DFT (r2SCAN) gives AsCTaTi in #187 an absorptive part ε_2 of the interband dielectric function averaged from 800 to 2500 nm of 39.
r2SCAN+rVV10 gives AsAtPb2 in #166 a (ρλ)_max (worst transport axis) of 420 ×10⁻¹⁶ Ω m².
DFT (r2SCAN) gives As2LaP3 in #11 a reflectivity for light of wavelength 450 nm of 42 %, a reflectivity for light of wavelength 550 nm of 42 %, a reflectivity for light of wavelength 633 nm of 42 % and a reflectivity for light of wavelength 650 nm of 42 %.
DFT (r2SCAN) predicts that LaNi10Si2 in P4/nmm has a La 5d orbital occupancy per atom of 2.6, a La 5d-band center vs. E_F (occupied states) of -3.07 eV, a La 4f orbital occupancy per atom of 0.3, a La 4f-band center vs. E_F (occupied states) of -1.99 eV, a Ni 3d orbital occupancy per atom of 8.9 and a Ni 3d-band center vs. E_F (occupied states) of -2.01 eV.
r2SCAN+rVV10 predicts that Br3CsPb in #127 has a normalized first moment of the occupied Br 4p projected density of states about the VBM of -2.30 eV.
r2SCAN+rVV10 predicts that C6H8IN3O2 in #2 has an average Bader volume of C of 8.6 Å³, an average Bader volume of H of 5.8 Å³, an average Bader volume of O of 16.0 Å³, an average Bader volume of N of 11.4 Å³ and an average Bader volume of I of 45.9 Å³.
r2SCAN+rVV10 gives C6H8ClN3O2 in P21/c a calculated minimum vertical gap between the valence and conduction bands of 2.58 eV.
DFT (r2SCAN) predicts that Ag3Pd2 in #123 has an imaginary part of the interband dielectric function at 0.5 eV of 12, an imaginary part of the interband dielectric function at 0.75 eV of 27, an imaginary part of the interband dielectric function at 1 eV of 29, an imaginary part of the interband dielectric function at 1.25 eV of 26, an imaginary part of the interband dielectric function at 1.5 eV of 19 and an imaginary part of the interband dielectric function at 2 eV of 15.